First-principles data

SnCuAg2 (Pmmn, orthorhombic), (1 0 0) face, film thickness 6.9 Å | DFT (r2SCAN) | work function: 4.5 eV
L12 Ni3Ge, (1 1 1) face, film thickness 6.1 Å | DFT (LDA) (remark: doubtful) | work function: 5.2 eV
ZnTiZr4 (P4/mmm, tetragonal), (1 0 1) face, film thickness 6.0 Å | GAM | work function: 3.3 eV
Ir3CuZn4 (I4/mmm), (100) surface, 4.2 Å film | r²SCAN+SOC | work function: 4.6 eV
Sn3Pd2 (P63/mmc, hexagonal), (0001) face, film thickness 13.0 Å | DFT (LDA) | work function: 4.2 eV
Y5SiSe5 (C2/m), (100) surface, 18.2 Å film | DFT (LDA) | work function: 3.7 eV
IrY2Ge (P21/m, monoclinic), (0 1 0) face, film thickness 8.2 Å | DFT (LDA) | work function: 3.8 eV
NbCo2Cu (Fm-3m), (110) surface, 4.1 Å film | DFT-PBEsol | work function: 4.4 eV
MoTi2Ge2Si4, (001)-oriented slab, slab thickness of about 13 Å, surface indexed in the ordered cell | DFT-PBEsol | work function: 3.8 eV
PtPdTe2Se2 (Pc), (010) surface, 19.6 Å film | optPBE-vdW | work function: 4.8 eV
IrMgGe (P-62m, hexagonal), (10-10) face, film thickness 17.1 Å | DFT (r2SCAN) | work function: 4.2 eV
Ga2Mo2Hf (P4/mbm, tetragonal), (1 0 1) face, film thickness 10.6 Å | DFT-PBEsol | work function: 3.8 eV
La2NiAgZn (P21/m), (010) surface, 6.7 Å film | HISS+SOC | work function: 3.1 eV
PtNi2Ag3O6 (C2/m), (010) surface, 13.5 Å film | DFT-PBEsol | work function: 5.0 eV
La3CSb (P63/mmc, hexagonal), (10-10) face, film thickness 6.0 Å | DFT-PBEsol | work function: 2.9 eV
In2Ni2Sr, (001)-oriented slab, thickness ≈ 10 Å, indices referred to the ordered cell, Sn substituted for the outermost In | hybrid DFT (HSE06) | work function: 4.5 eV